First-principles data

AlCo7 in Fm-3m, no. 225 / WC / magnetic moment 1.3 μB/atom
Fe7Ir in P4/mmm, no. 123 / r2SCAN meta-GGA / magnetic moment 2.4 μB/atom
Al4Cr3In4 in Cm, no. 8 / HSE06 hybrid DFT (remark: not the ground state) / magnetic moment 1.0 μB/atom
VOCl, sheet, +2.4% biaxial strain in its plane / DFT (PBEsol) / magnetic moment 0.7 μB/atom